Simulation summary

Formula & Symmetry & Case & Functional & Ionization potential [eV] \\
\hline
ordered InSe$_{0.5}$S$_{0.5}$ & R3m, rhombohedral & free-standing 2D crystal, 2L & r²SCAN+D3(BJ) & 6.00 \\